First-principles data

Q: What does HSE give for the Ni2PdCo (11-20) surface in No. 156 (6.4-Å-thick slab) (remark: doubtful: it includes the strain energy of another functional's geometry)?
A: The surface formation energy is 1.4 J/m^2.

Q: What does GGA-PBEsol give for the MoTaO4 (110) surface in No. 109 (7.3-Å-thick slab)?
A: The surface formation energy is 1.4 J/m^2.

Q: What does WC give for the (010) surface of MgZnSe2 in Pmc21 (21.3 Å film) (remark: doubtful: it includes the strain energy of another functional's geometry)?
A: The surface formation energy is 0.5 J/m^2.

Task: estimate the HSE result for the Pt5Rh6Ta (010) surface in No. 65 (17.4-Å-thick slab) (remark: doubtful: it includes the strain energy of another functional's geometry).
Answer: surface formation energy 2.2 J/m^2

Q: What does r²SCAN give for the GaAgBaGe2 (100) surface in No. 119 (4.6-Å-thick slab)?
A: The surface formation energy is 0.7 J/m^2.

Q: What does PET-OMat-S (machine-learned potential) give for the Al2Ag4Mg (0001) surface in No. 166 (13.9-Å-thick slab)?
A: The surface formation energy is 0.6 J/m^2.

Q: What does r²SCAN+D3(BJ) give for the ZnCu2Zr (110) surface in No. 225 (10.8-Å-thick slab)?
A: The surface formation energy is 2.2 J/m^2.

Task: estimate the SOGGA result for the (010) surface of UCdO4 in Cmmm (10.6 Å film) (remark: doubtful: it includes the strain energy of another functional's geometry).
Answer: surface formation energy 0.3 J/m^2

Q: What does MEAM (force field) give for the (100) surface of MnCo in Pmma (5.8 Å film)?
A: The surface formation energy is 1.6 J/m^2.

Q: What does HSE give for the SrSbS2I (010) surface in No. 11 (13.1-Å-thick slab) (remark: doubtful: it includes the strain energy of another functional's geometry)?
A: The surface formation energy is 0.2 J/m^2.

Q: What does GGA-PBEsol give for the Sc5SiSe4 (100) surface in No. 87 (8.6-Å-thick slab)?
A: The surface formation energy is 1.0 J/m^2.

Task: estimate the r²SCAN+D3(BJ)-ATM result for the AlZn2Y4Mg (10-10) surface in No. 166 (5.9-Å-thick slab).
Answer: surface formation energy 1.3 J/m^2

Q: What does MACE-MPA-0 (machine-learned potential) give for the NiSeS (001) surface in No. 198 (5.7-Å-thick slab)?
A: The surface formation energy is 0.1 J/m^2.

Q: What does mBEEF give for the MoTaN2 (10-10) surface in No. 164 (12.4-Å-thick slab) (remark: doubtful: it includes the strain energy of another functional's geometry)?
A: The surface formation energy is 2.0 J/m^2.

Q: What does vdW-DF3-opt2 give for the Sc4CP2 (010) surface in No. 55 (5.2-Å-thick slab) (remark: doubtful: it includes the strain energy of another functional's geometry)?
A: The surface formation energy is 1.9 J/m^2.

Task: estimate the HSE result for the SrCl4 (100) surface in No. 2 (5.1-Å-thick slab).
Answer: surface formation energy 0.1 J/m^2

Task: estimate the r²SCAN result for the CdK2Cs2P2 (11-20) surface in No. 166 (8.6-Å-thick slab).
Answer: surface formation energy 0.3 J/m^2

Task: estimate the GGA-PBEsol result for the InY4Se3 (100) surface in No. 139 (11.6-Å-thick slab).
Answer: surface formation energy 0.7 J/m^2

Task: estimate the PET-OMat-S+D3(BJ) (machine-learned potential) result for the ZnBeS2 (110) surface in No. 122 (5.4-Å-thick slab).
Answer: surface formation energy 0.8 J/m^2

Q: What does r²SCAN give for the Cu2Tl2GeTe4 (110) surface in No. 42 (4.1-Å-thick slab)?
A: The surface formation energy is 0.3 J/m^2.

Q: What does r²SCAN+SOC give for the La2MgCa (110) surface in No. 99 (5.2-Å-thick slab) (remark: doubtful: it includes the strain energy of another functional's geometry)?
A: The surface formation energy is 0.6 J/m^2.

Task: estimate the OFR2 result for the Zn6CaSr5 (100) surface in No. 65 (8.0-Å-thick slab) (remark: doubtful: it includes the strain energy of another functional's geometry).
Answer: surface formation energy 0.6 J/m^2

Task: estimate the HSE result for the Cd4MgSe5 (010) surface in No. 8 (8.6-Å-thick slab).
Answer: surface formation energy 0.3 J/m^2

Q: What does GGA-PBEsol give for the BeGeSb2 (110) surface in No. 122 (6.2-Å-thick slab)?
A: The surface formation energy is 0.8 J/m^2.